Simulation summary

Crystal; Case; Method; Remark; Result
low-density a-InGaZnO4 (ρ = 5.24 g/cm³); "O atom (neighbours Ga at 1.83 Å (which has 4 O), Zn at 2.02 Å (4 O), In at 2.08 Å (5 O); 2.63 Å from the defect) at interstitial H (charge -1; as H on metal; nearest metals Ga at 1.5 Å, Ga at 2.8 Å, Zn at 3.0 Å, Ga at 3.1 Å and Zn at 3.7 Å)"; r2SCAN ΔSCF; "not checked against measurements; a learned potential made the glass; usually not the lowest form at this charge; without the cell's charged background, about 0.2 eV higher per unit of positive charge"; core-electron binding energy shift ΔCEBE of O 1s from the O mean in the defect-free film -0.41 eV
SiO2 (amorphous, dried, strained and exposed Si, free OH: 1.4/nm²); O atom (bonded to C and Si, and to Si of the surface) of intact adsorbed SiMe3(OEt), coverage 0.69 per nm²; PBEsol ΔSCF on r2SCAN+rVV10 geometries; "not checked against measurements; one small patch, and a learned potential made the glass; the surface is metastable, as it has a lower form"; core-level O 1s binding-energy shift (relative to O bonded to C and Si in gaseous SiMe3(OEt)) 2.18 eV